tetragonal SrCa3Li2 (space group P4mm) was studied in DFT-HSE06, where its volume equals 38.5 Å^3/atom.
Within HISS, trigonal Sc3As2Bi (space group P-3m1) is found to have a density of electronic states g(E) within roughly 0.2 eV on either side of the Fermi level of 0.161 states/eV per atom.
Within DFT-r2SCAN, rhombohedral zinc silicon nitride (space group R-3m) (+1% uniaxial strain along [0001]) is found to have a volume of 8.6 Å^3/atom.
D1a TiCu4 was studied in DFT-HSE06, where its calculated band gap Eg equals 0.00 eV.
cubic LiCa4P3N6 (space group Im-3m) (on the lattice of LiCa4B3N6) was studied in SevenNet-0 (machine-learned potential), where its lowest ω_opt(Γ) (< 0 if imaginary) equals -327.6 1/cm.
Within DFT-PBEsol, tetragonal KCaP (space group P4/nmm) is found to have a lowest ω_opt(Γ) (< 0 if imaginary) of 79.12 1/cm.
Within DFT-HSE06, rhombohedral Na4BaAs2 (space group R-3m) (remark: without LO-TO splitting) is found to have a highest optical phonon frequency at Γ of 217 1/cm.
monoclinic Ca2AlGaSb2O10 (space group C2) was studied in DFT-r2SCAN, where its avg. NN distance at the Sb site (6 neighbors) equals 1.975 angstrom.
cubic CaLu2O4 (space group Fd-3m) was studied in TASK (remark: doubtful), where its directional harmonic mean hole mass ⟨1/mh*⟩⁻¹ equals 1.861 m_0.
tetragonal NaLiTe (space group P4/nmm) was studied in DFT-PBEsol, where its calculated minimum vertical band gap equals 2.288 eV.
orthorhombic K3Na6As2P (space group Immm) (+1.5% biaxial strain in the (010) plane) was studied in DFT-HSE06, where its calculated minimum vertical band gap equals 1.219 eV, its E(ε) − E(0) equals 1.466 meV atom⁻¹ and its mean in-plane stress (negative in compression) equals 0.629 GPa.
monoclinic Mg4S2SeTe (space group Cm) was studied in DFT (LDA) (remark: doubtful), where its directional harmonic mean hole mass ⟨1/mh*⟩⁻¹ equals 0.427 m_0.